bare tetragonal SrTiO3(001), SrO-ended, ordered monolayer of the sulfonic acid C4H10O3S (R-SO3H → RSO3* + H*, R = butyl, H* on a surface anion), packing density 3.3 molecules/nm², 1 per supercell | rev-vdW-DF2 (remark: not checked against measurements) | grafting energy per molecule from the vapour onto the ungrafted surface (favourable when negative) -3.11 eV | grafting energy per unit area from the vapour onto the ungrafted surface (negative = favourable) -10.3 eV/nm²
bare wurtzite ZnO(10-10), ordered monolayer of the amine C4H11N (R-NH2 → RNH2*, R = butyl), 2.98 molecules per nm², 1 per cell | optB88-vdW on rev-vdW-DF2 geometries (remark: not checked against measurements) | grafting energy per molecule from the vapour onto the ungrafted surface (favourable when negative) -2.02 eV
bare (111)-oriented rhodium surface, ordered monolayer of the carboxylic acid C12H22O2 (R-COOH → RCOO* + ½ H2, R = undec-10-enyl), packing density 5.36 molecules/nm², 1 per supercell | optB88-vdW on rev-vdW-DF2 geometries (remark: not checked against measurements) | grafting energy per molecule from the vapour onto the ungrafted surface (favourable when negative) -2.08 eV
clean (100) facet of ZrN, ordered monolayer of the amine C18H39N (R-NH2 → RNH2*, R = octadecyl), packing density 4.77 molecules/nm², 1 per supercell | BEEF-vdW on rev-vdW-DF2 geometries (remark: not checked against measurements) | grafting energy per molecule from the vapour onto the ungrafted surface (favourable when negative) -1.90 eV | work function of the unfunctionalized surface 2.71 eV
bare (110)-oriented tantalum surface, ordered monolayer of the alkyne C20H38 (R-C≡CH → RCC* + ½ H2, R = octadecyl), packing density 3.72 molecules/nm², 2 per supercell | BEEF-vdW on rev-vdW-DF2 geometries (remark: not checked against measurements) | grafting energy per molecule from the vapour onto the ungrafted surface (favourable when negative) -4.82 eV | work function of the unfunctionalized surface 5.01 eV
bare (110)-oriented copper surface, ordered monolayer of the thiol C8H18S (R-SH → RS* + ½ H2, R = octyl), packing density 3.72 molecules/nm², 1 per supercell | optB88-vdW on rev-vdW-DF2 geometries (remark: not checked against measurements; without the metal adatoms that real thiolates bind; a thicker slab binds a little more weakly) | grafting energy per molecule from the vapour onto the ungrafted surface (favourable when negative) -2.30 eV
bare rutile TiO2(110), ordered monolayer of the carboxylic acid C19H38O2 (R-COOH → RCOO* + H*, R = octadecyl, H* on a surface anion), 2.61 molecules per nm², 1 per cell | rev-vdW-DF2 (remark: not checked against measurements; sensitive to the slab's thickness) | grafting energy per molecule from the vapour onto the ungrafted surface (favourable when negative) -3.09 eV | grafting energy per unit area from the vapour onto the ungrafted surface (negative = favourable) -8.1 eV/nm²